Computed values

Compound  Space group  Method  Remark  Magnetic moment [μB/atom]
ordered Rb0.5Li0.5F  I-42d  r²SCAN+rVV10  -  0.00
LiPbBiCl6  P-6  r²SCAN+rVV10  -  0.00
Bi9Mg14PmSn  P-1  DFT (r2SCAN)  4f moments left out  0.00
half-Heusler BiPtY  -  DFT (PBE)  -  0.00
BeCuHf3Os2  I4mm  DFT (r2SCAN)  -  0.00
KS  P-62m  DFT (r2SCAN)  -  0.00
GdIS  Pmmn  r²SCAN+D3  -  0.00
Rb2CuF6  I4/mmm  DFT (r2SCAN)  the magnetic order is undecided  0.11